Simulation summary

formula & symmetry & case & method & remark & result \\
\hline
Pt8NiPd & No. 83 & -1.6% biaxial strain in the (001) plane & HSEsol & doubtful & volume 14.4 Å³/atom \\
WCr2 & Fmmm & - & DFT-r2SCAN & - & density of states within about 0.4 eV of the Fermi level 0.622 states/eV per atom \\
Rh2GaGe & No. 225 & - & optB88-vdW & without LO-TO splitting & highest zone-center phonon frequency 180 cm-1 \\
TaNi6Si4 & No. 187 & - & DFT-PBEsol & without LO-TO splitting & highest zone-center phonon frequency 459 cm-1 \\
Ba2ScAlO5 & No. 74 & - & DFT-r2SCAN & without LO-TO splitting & highest zone-center phonon frequency 838 cm-1 \\
MgYPd2 & No. 123 & - & DFT-PBEsol & - & elastic Debye temperature 273.0 K \\
Ba3RaF8 & No. 221 & - & r2SCAN-L & - & mean electron effective mass 0.51 m_e \\
BaSrCaFeO5 & No. 44 & at 2 GPa & DFT-r2SCAN & doubtful & volume 13.9 Å³/atom \\
Pb3Hg3Se5Te & No. 156 & - & DFT-r2SCAN & - & formation energy -0.32 eV/atom \\
LiCa2NS & No. 123 & - & r2SCAN+D3(BJ) & - & volume 17.3 Å³/atom \\
KSrSb & No. 216 & - & DFT-HSE06 & - & calculated smallest direct gap 2.149 eV \\
Cd3SnSe4 & No. 121 & - & DD-RSH-CAM & - & calculated smallest direct gap 2.360 eV \\
V2Ni2GeSi & No. 99 & - & DFT-r2SCAN & - & formation energy -0.41 eV/atom \\
MnCoZn4 & No. 123 & - & PBEsol+DMFT & - & largest lasting moment of a d shell in the paramagnet 2.784 μB; largest instantaneous moment of a d shell 3.094 μB \\
NaAgIn2S2Te2 & No. 5 & - & rMS-RPBEl & - & calculated band gap 1.10 eV \\
CuAgZnTiS4 & No. 82 & - & rSCAN & - & mean electron effective mass 1.36 m_e \\
Cd2Hg2SSe3 & P3m1 & - & DFT-HSE06 & - & formation energy -0.52 eV/atom \\
CsNa2P & No. 160 & - & MACE-MPA-0 (machine-learned potential) & without LO-TO splitting & highest zone-center phonon frequency 239 cm-1 \\
GaAlBi2 & No. 160 & - & DFT-r2SCAN & metallic, and in good metals electrons carry most of the heat; the lattice part leaves out scattering by electrons, so may be too high & lowest optical phonon at the zone centre (negative if imaginary) 35.82 cm⁻¹; mean lattice thermal conductivity at 300 K 18.34 W/(m K); lattice thermal conductivity across the c axis at 300 K 18.46 W/(m K); lattice thermal conductivity along the c axis at 300 K 18.10 W/(m K); mean lattice thermal conductivity at 300 K with a single isotope of each element 18.42 W/(m K) \\
BaCa3Se4 & No. 123 & at 2 GPa & DFT-HSE06 & - & calculated band gap 2.77 eV \\
BAl4AsSb4 & R3m & - & DFT-HSE06 & - & density of states within about 0.2 eV of the Fermi level 0.038 states/eV per atom \\
Co2NiCdN & No. 123 & on the lattice of Co2NiZnN & DFT (LDA) & - & density of states within about 0.2 eV of the Fermi level 1.027 states/eV per atom; spin polarisation near the Fermi level -6.65 %; largest spin moment on one atom 0.501 μB \\
L12 Mn3Pt & No. 221 & -1.2% uniaxial strain along [110] & PBEsol+DMFT & - & largest lasting moment of a d shell in the paramagnet 3.799 μB; largest instantaneous moment of a d shell 3.913 μB \\
Na2LiI3Br6 & No. 12 & - & DFT-PBEsol & - & hole mass (harmonic mean over directions) 1.278 m_e; highest zone-centre vibration of the computed cell 235.5 cm⁻¹; energy of mixing from NaIBr2 and LiIBr2 in the R-3m structure -0.349 meV/atom \\